Computed values

[r2SCAN] Zr2TiN (P63/mmc): average volume per atom = 17 Å3/atom
[r2SCAN+rVV10] Ba2NbO4 (I4/mmm): average volume per atom = 16 Å3/atom
[r2SCANh] Cu16GeSi7Se16S8 (Pm): average volume per atom = 20 Å3/atom
[r2SCAN] FeNi12Sn3 (P4/mmm): average volume per atom = 12 Å3/atom
[r2SCAN] Ba3La4O9 (R3): average volume per atom = 20 Å3/atom
[r2SCAN] W2Ni3Pt4 (C2/m): average volume per atom = 14 Å3/atom
[r2SCAN] hafnium titanate (P21212): average volume per atom = 11 Å3/atom
[r2SCAN+rVV10] AgMgGaTe3 (Cm): average volume per atom = 31 Å3/atom